First-principles data

Formula	Case	Functional	Remark	Result
amorphous InGaZnO4 (cooled at 3 K/ps)	Zn atom (bonded to 4 O; 3.26 Å from the defect) at an O vacancy holding one H (charge -1; as H on metal; the missing O was bonded to 2 Ga and 1 Zn; nearest metals Ga at 1.6 Å, Zn at 1.7 Å, Ga at 2.1 Å, Ga at 3.1 Å and Zn at 3.5 Å)	HSE06 on r2SCAN geometries	such values missed their lab check; a learned potential made the glass; it may ionize in a larger cell; metals trap two of the electrons, and in HSE06 such forms are almost never as stable as charge +1	zinc-67 quadrupolar coupling C_Q -19.8 MHz
amorphous In-Ga-Zn oxide (In:Ga:Zn = 1:1:4)	Zn atom (bonded to 4 O at 1.89 to 2.03 Å), defect-free, quenched sample 4	LAK on r2SCAN geometries	such values missed their lab check; a learned potential made the glass; the sign means little, as η is near 1	zinc-67 quadrupolar coupling C_Q -21.8 MHz
amorphous In-Zn-O with In:Zn = 1:2	Zn atom (bonded to 4 O at 1.96 to 2.00 Å) (the 3rd highest in coupling of 3 such), defect-free, quenched sample 1	r2SCAN with semicore states	such values missed their lab check; a learned potential made the glass	zinc-67 quadrupolar coupling C_Q 7.8 MHz
amorphous In-Zn-O with In:Zn = 1:3	Zn atom (bonded to 4 O at 1.96 to 2.13 Å), defect-free, quenched sample 4	r²SCAN	such values missed their lab check; a learned potential made the glass	zinc-67 quadrupolar coupling C_Q 23.1 MHz; asymmetry ηQ of the quadrupole coupling tensor 0.28
a-InGaZnO (In:Ga:Zn = 1:1:2)	Zn atom (bonded to 4 O; to 5 O without the defect; 3.86 Å from the defect) at an O vacancy (charge +2; the missing O was bonded to 1 In, 1 Ga and 2 Zn; nearest metals Zn at 1.8 Å, In at 2.3 Å, Zn at 2.5 Å, Zn at 3.0 Å and Ga at 3.1 Å)	LAK on r2SCAN geometries	such values missed their lab check; a learned potential made the glass; includes a lasting rearrangement of the glass	zinc-67 quadrupolar coupling C_Q 19.6 MHz
amorphous In-Zn-O with In:Zn = 1:1	Zn atom (bonded to 3 O; to 4 O without the defect; 1.73 Å from the defect) at an O vacancy (charge 0; the missing O was bonded to 1 In and 3 Zn; nearest metals In at 1.7 Å, Zn at 1.7 Å, Zn at 1.7 Å, Zn at 2.6 Å and Zn at 3.3 Å)	HSE06 on r2SCAN geometries	such values missed their lab check; a learned potential made the glass	zinc-67 quadrupolar coupling C_Q 19.5 MHz
a-InGaZnO (In:Ga:Zn = 4:2:3)	Zn atom (bonded to 4 O at 1.89 to 2.03 Å), defect-free, quenched sample 3	r2SCAN with semicore states	such values missed their lab check; a learned potential made the glass	zinc-67 quadrupolar coupling C_Q 15.4 MHz
a-InGaZnO (In:Ga:Zn = 1:3:6)	Zn atom (bonded to 4 O at 1.95 to 2.05 Å), defect-free, quenched sample 2	r²SCAN	such values missed their lab check; a learned potential made the glass; the sign means little, as η is near 1	zinc-67 quadrupolar coupling C_Q -6.9 MHz; asymmetry ηQ of the quadrupole coupling tensor 0.99
amorphous Ga-Zn-O with Ga:Zn = 1:2	Zn atom (bonded to 4 O; 3.48 Å from the defect) at an O vacancy (charge 0; the missing O was bonded to 4 Zn; nearest metals Zn at 1.5 Å, Zn at 1.5 Å, Zn at 1.8 Å, Ga at 2.9 Å and Zn at 3.0 Å)	r²SCAN	such values missed their lab check; a learned potential made the glass	zinc-67 quadrupolar coupling C_Q 16.9 MHz; asymmetry ηQ of the quadrupole coupling tensor 0.78
amorphous In-Ga-Zn oxide (In:Ga:Zn = 3:1:1)	Zn atom (bonded to 4 O; to 5 O without the defect; 2.34 Å from the defect) at an O vacancy holding two H (charge +2; as one H on metal and a hydroxyl; the missing O was bonded to 3 In; nearest metals In at 1.8 Å, In at 2.5 Å, In at 2.7 Å, Zn at 3.3 Å and In at 3.5 Å)	HSE06 on r2SCAN geometries	such values missed their lab check; a learned potential made the glass	zinc-67 quadrupolar coupling C_Q 31.7 MHz
amorphous In-Zn-O with In:Zn = 5:1	Zn atom (bonded to 5 O; 3.82 Å from the defect) at an O vacancy holding one H (charge +1; as H on metal; the missing O was bonded to 4 In; nearest metals In at 2.0 Å, In at 2.2 Å, In at 2.8 Å, In at 3.0 Å and In at 3.6 Å)	r²SCAN	such values missed their lab check; a learned potential made the glass	zinc-67 quadrupolar coupling C_Q 34.8 MHz; asymmetry ηQ of the quadrupole coupling tensor 0.52
a-InGaZnO (In:Ga:Zn = 3:1:2)	Zn atom (neighbours O at 2.05, 2.11, 2.18, 2.23 and 2.26 Å; H at 1.80 Å; nearest metal Zn at 2.86 Å; 1.77 Å from the defect) at an O vacancy holding one H (charge +1; as H on metal; the missing O was bonded to 2 In and 2 Zn; nearest metals Zn at 1.8 Å, In at 2.1 Å, In at 2.5 Å, Zn at 2.6 Å and In at 3.1 Å)	LAK on r2SCAN geometries	such values missed their lab check; a learned potential made the glass; the sign means little, as η is near 1	zinc-67 quadrupolar coupling C_Q 10.1 MHz; asymmetry ηQ of the quadrupole coupling tensor 0.97